Compound	Space group	experiment	Method	Result
NaBi	P4/mmm	density 6.65 g/cm³ (X-ray)	r2SCAN+rVV10	volumetric mass density 6.95 g cm⁻³; formation energy with respect to competing phases -50 meV per atom; cohesive energy 2.23 eV atom⁻¹; DOS(E<sub>F</sub>) 0.32 per eV per atom
La<sub>16</sub>MoPd<sub>15</sub>Sb<sub>32</sub>	#121	-	r2SCAN+rVV10	volumetric mass density 7.91 g cm⁻³; formation energy with respect to competing phases 17 meV per atom; cohesive energy 4.56 eV atom⁻¹; DOS(E<sub>F</sub>) 0.57 per eV per atom
rock salt ScAs	#225	cohesive energy 945 kJ/mol, or 4.9 eV per atom (heats of formation)	DFT (r2SCAN)	volumetric mass density 4.85 g cm⁻³; cohesive energy 5.04 eV atom⁻¹; DOS(E<sub>F</sub>) 0.107 per eV per atom
L12-ordered CoPd<sub>3</sub>	-	-	DFT (r2SCAN)	volumetric mass density 11.01 g cm⁻³; formation energy with respect to competing phases 30 meV per atom; cohesive energy 4.23 eV atom⁻¹